Computed values

Hf on Si's site near the interface of SiO2 on Si0.75Ge0.25(001) strained to Si, 1.4 Å into the amorphous SiO2 from interface 1, at a site bonded to 4 O / DFT-r2SCAN (remark: one site in one model; shallow levels aren't counted) / lowest-energy charge state over the entire Si0.75Ge0.25 bandgap 0.00 e